Computed values

At the GGA-PBEsol level, AuTe2I (Pmma) (+3% (010) biaxial strain) shows an energy relative to the unstrained cell of 9.521 meV/atom and a mean in-plane stress, positive in tension of 1.665 GPa.
At the SevenNet-l3i5 (machine-learned potential) level, Ta (Im$\bar{3}$m) (+2.4% [110] uniaxial strain, lateral dimensions fixed) shows an energy relative to the unstrained cell of 6.804 meV/atom and a uniaxial stress, positive in tension of 4.763 GPa.
At the GGA-PBE level, ordered Sn$_{0.125}$Si$_{0.875}$C (P3m1) (under uniaxial strain of +3% in the [11$\bar{2}$0] direction) shows an energy relative to the unstrained cell of 11.94 meV/atom and a uniaxial stress, positive in tension of 11.21 GPa.
At the GGA-PBEsol level, Pb$_3$CdSn$_2$S$_6$ (Cmmm) (-0.75% equibiaxial strain in (100)) shows an energy relative to the unstrained cell of 1.491 meV/atom and a mean in-plane stress, positive in tension of -1.247 GPa.
According to PET-OMat-S+D3(BJ) (machine-learned potential), In$_8$N$_5$P$_3$ (P3m1) (+3% equibiaxial strain in (0001)) has an energy relative to the unstrained cell of 14.60 meV/atom and a mean in-plane stress, positive in tension of 3.889 GPa.
According to PET-OMAD-S (machine-learned potential), ordered NbAs$_{0.25}$P$_{0.75}$ (C2) (+3% [010] uniaxial strain, lateral dimensions fixed) has an energy relative to the unstrained cell of 9.532 meV/atom and a uniaxial stress, positive in tension of 6.238 GPa.
According to MACE-MPA-0 (machine-learned potential), ordered MgCuSi$_{0.5}$Ge$_{0.5}$O$_4$ (Imm2) (+2.4% equibiaxial strain in (100)) has an energy relative to the unstrained cell of 11.11 meV/atom and a mean in-plane stress, positive in tension of 7.113 GPa.
At the GGA-PBEsol level, Pb$_2$BiTaO$_6$ (Amm2) (-3% equibiaxial strain in (100)) shows an energy relative to the unstrained cell of 10.34 meV/atom and a mean in-plane stress, positive in tension of -3.257 GPa.
According to Stillinger-Weber (force field), a sheet of W2S3Se (+0.5% uniaxial strain along a shortest lattice vector) has an energy relative to the unstrained cell of 0.259 meV/atom and a uniaxial stress, positive in tension of 0.588 N/m.
At the PBE+D3 level, Ca$_2$AsCl (P3m1) (-1.5% equibiaxial strain in (0001)) shows an energy relative to the unstrained cell of 2.755 meV/atom and a mean in-plane stress, positive in tension of -1.065 GPa.
According to r²SCAN, tetragonal perovskite BaTiO$_3$ (+2% equibiaxial strain in (001)) has an energy relative to the unstrained cell of 8.745 meV/atom and a mean in-plane stress, positive in tension of 5.403 GPa.
At the GGA-PBE level, Cs2PtCl6 (cesium hexachloroplatinate) (Fm-3m) (-0.75% [001] uniaxial strain) shows an energy relative to the unstrained cell of 0.063 meV/atom and a uniaxial stress, positive in tension of -0.082 GPa.
According to GGA-PBEsol, Ta$_2$O$_5$ (Pmmn) (+2% equibiaxial strain in (100)) has an energy relative to the unstrained cell of 11.85 meV/atom and a mean in-plane stress, positive in tension of 6.734 GPa.
At the PET-OMat-S (machine-learned potential) level, HfTi$_2$VO$_8$ (P2) (+2% [010] uniaxial strain, lateral dimensions fixed) shows an energy relative to the unstrained cell of 3.853 meV/atom and a uniaxial stress, positive in tension of 4.903 GPa.
At the GFN1-xTB (tight binding) level, Ti$_2$NbVN$_4$ (Pmmm) (-3% equibiaxial strain in (001)) shows an energy relative to the unstrained cell of 22.15 meV/atom and a mean in-plane stress, positive in tension of -13.85 GPa.
At the DFT-LDA level, CuInPI (I2$_1$2$_1$2$_1$) (+1.5% equibiaxial strain in (100)) shows an energy relative to the unstrained cell of 1.834 meV/atom and a mean in-plane stress, positive in tension of 0.741 GPa.
At the MACE-MPA-0 (machine-learned potential) level, PdAu$_4$ (C2/m) ((010) biaxial strain, ε$_∥$ = +3%, ε$_⊥$ = 0) shows an energy relative to the unstrained cell of 26.10 meV/atom and a mean in-plane stress, positive in tension of 7.266 GPa.
At the non-SCC DFTB (tight binding) level, lonsdaleite (C) (P6$_3$/mmc) ((10$\bar{1}$0) biaxial strain, ε$_∥$ = -4.5%, ε$_⊥$ = 0) shows an energy relative to the unstrained cell of 112.4 meV/atom and a mean in-plane stress, positive in tension of -78.55 GPa.
At the SevenNet-l3i5 (machine-learned potential) level, HfW2MoN4 (P-6m2) (+1.5% uniaxial strain along [0001], other dimensions held) shows an energy relative to the unstrained cell of 5.032 meV/atom and a uniaxial stress, positive in tension of 9.952 GPa.
At the PET-MAD-S 1.6+D3(BJ) (machine-learned potential) level, Ta3N5 (Cmcm) (-3% biaxial strain in the (001) plane, other dimensions held) shows an energy relative to the unstrained cell of 44.75 meV/atom and a mean in-plane stress, positive in tension of -20.24 GPa.
According to MACE-MPA-0+D3(BJ) (machine-learned potential), tetragonal SrTiO$_3$ ((001) biaxial strain, ε$_∥$ = -3%, ε$_⊥$ = 0) has an energy relative to the unstrained cell of 28.62 meV/atom and a mean in-plane stress, positive in tension of -13.64 GPa.
According to rigid-ion Morse (force field), ordered Ba$_{0.5}$Sr$_{0.5}$TiO$_3$ (Pm) ((100) biaxial strain, ε$_∥$ = +2.4%, ε$_⊥$ = 0) (remark: doubtful) has an energy relative to the unstrained cell of 15.03 meV/atom and a mean in-plane stress, positive in tension of 7.549 GPa.
At the PET-OMat-S (machine-learned potential) level, Co$_3$Ir$_2$Si$_{10}$ (R$\bar{3}$m) (-2.4% equibiaxial strain in (010)) shows an energy relative to the unstrained cell of 12.00 meV/atom and a mean in-plane stress, positive in tension of -5.903 GPa.
According to GGA-PBEsol, GeSe$_2$ (I$\bar{4}$2d) (+4.5% [001] uniaxial strain, lateral dimensions fixed) has an energy relative to the unstrained cell of 6.458 meV/atom and a uniaxial stress, positive in tension of 1.673 GPa.
At the PET-OMat-S (machine-learned potential) level, Na$_2$PdC$_2$ (P$\bar{3}$m1) (-1% equibiaxial strain in (0001)) shows an energy relative to the unstrained cell of 0.851 meV/atom and a mean in-plane stress, positive in tension of -0.752 GPa.
At the MACE-MPA-0 (machine-learned potential) level, CdFe$_2$O$_4$ (I4$_1$/amd) ((001) biaxial strain, ε$_∥$ = +2%, ε$_⊥$ = 0) (remark: doubtful) shows an energy relative to the unstrained cell of 9.478 meV/atom and a mean in-plane stress, positive in tension of 5.902 GPa.
According to MACE-MPA-0 (machine-learned potential), Fe8PtNi3 (P-3m1) (-0.75% uniaxial strain along [0001]) has an energy relative to the unstrained cell of 0.460 meV/atom and a uniaxial stress, positive in tension of -1.625 GPa.
According to rigid-ion Morse (force field), NiO (R$\bar{3}$m) (-2.4% equibiaxial strain in (11$\bar{2}$0)) has an energy relative to the unstrained cell of 13.49 meV/atom and a mean in-plane stress, positive in tension of -10.14 GPa.
At the PET-OMat-S (machine-learned potential) level, Sr$_2$TiSnO$_6$ (Fm$\bar{3}$m) (under uniaxial strain of +2% in the [110] direction) shows an energy relative to the unstrained cell of 3.585 meV/atom and a uniaxial stress, positive in tension of 4.364 GPa.
At the PET-OMat-S (machine-learned potential) level, Li$_{16}$Nb$_2$N$_8$O (R$\bar{3}$) (+1.6% equibiaxial strain in (0001)) shows an energy relative to the unstrained cell of 2.295 meV/atom and a mean in-plane stress, positive in tension of 2.308 GPa.
At the PET-MAD-S 1.6 (machine-learned potential) level, Zr$_2$Nb$_3$C$_2$N$_3$ (I4mm) (+1.5% equibiaxial strain in (100)) shows an energy relative to the unstrained cell of 6.739 meV/atom and a mean in-plane stress, positive in tension of 6.115 GPa.
According to Tersoff (force field), 8H-SiC (+3% equibiaxial strain in (0001)) has an energy relative to the unstrained cell of 32.35 meV/atom and a mean in-plane stress, positive in tension of 15.77 GPa.